Calculated properties

Q: What does PBE give for AgTlB4C4 (P2/m)?
A: The DOS within ~0.2 eV of E$_{F}$ is 0.256 states/eV per atom.

Task: estimate the LDA result for hexagonal ReB$_{2}$ (ε_[1$\bar{1}$00] = -1%, uniaxial).
Answer: DOS within ~0.2 eV of E$_{F}$ 0.215 states/eV per atom

Task: estimate the PBEsol result for SnRuAs$_{2}$ (R3m, no. 160) (at p = 2 GPa).
Answer: DOS within ~0.2 eV of E$_{F}$ 0.567 states/eV per atom and Fermi velocity averaged over the Fermi surface 4.871 10⁵ m/s

Task: estimate the LDA result for TaMnRuAl (F-43m) (-1% biaxial strain in the (001) plane).
Answer: DOS within ~0.2 eV of E$_{F}$ 0.888 states/eV per atom, Fermi velocity averaged over the Fermi surface 2.446 10⁵ m/s, spin polarization near E$_{F}$ -50.37 %, largest local spin magnetic moment μ$_{spin}$ 0.670 μ_B, strain energy per atom 3.477 meV atom⁻¹ and direction-averaged in-plane stress σ$_{ip}$ (positive for tension) -3.983 GPa

Task: estimate the PBEsol result for CrKO3Sb (Imm2, orthorhombic).
Answer: DOS within ~0.2 eV of E$_{F}$ 0.281 states/eV per atom, spin polarization near E$_{F}$ 12.52 % and largest local spin magnetic moment μ$_{spin}$ 2.058 μ_B

Q: What does PBE give for RuIrSi4 (R-3m) (remark: doubtful)?
A: The DOS within ~0.2 eV of E$_{F}$ is 0.551 states/eV per atom.

Q: What does PBE give for B1 CdO?
A: The DOS within ~0.2 eV of E$_{F}$ is 0.044 states/eV per atom.

Task: estimate the r²SCAN result for ordered Ta$_{0.25}$Nb$_{0.75}$P (Pm, no. 6) (ε_[001] = -0.5%, uniaxial).
Answer: DOS within ~0.2 eV of E$_{F}$ 0.626 states/eV per atom

Q: What does LDA give for orthorhombic Ag$_{3}$Sn (ε_[001] = +1.6%, uniaxial)?
A: The DOS within ~0.2 eV of E$_{F}$ is 0.276 states/eV per atom, the strain energy per atom is 0.999 meV atom⁻¹ and the uniaxial stress (+ tensile, − compressive) is 1.088 GPa.

Task: estimate the r²SCAN result for CoAg (R$\bar{3}$m, no. 166).
Answer: DOS within ~0.2 eV of E$_{F}$ 0.533 states/eV per atom, Fermi velocity averaged over the Fermi surface 5.475 10⁵ m/s, spin polarization near E$_{F}$ -51.68 % and largest local spin magnetic moment μ$_{spin}$ 2.014 μ_B

Q: What does optB88-vdW give for CuS (P4$_{2}$/mmc, no. 131) (ε_[100] = -1.6%, uniaxial)?
A: The DOS within ~0.2 eV of E$_{F}$ is 0.404 states/eV per atom, the Fermi velocity averaged over the Fermi surface is 5.943 10⁵ m/s, the strain energy per atom is 1.319 meV atom⁻¹ and the uniaxial stress (+ tensile, − compressive) is -1.377 GPa.

Task: estimate the PBE result for NiAl3 (Imm2) (on the lattice of TiAl3).
Answer: DOS within ~0.2 eV of E$_{F}$ 0.537 states/eV per atom, Fermi velocity averaged over the Fermi surface 6.811 10⁵ m/s, unscreened plasma energy averaged over polarisation directions 7.319 eV and ρ$_{0λ}$ averaged over transport directions 7.726 10⁻¹⁶ Ω m²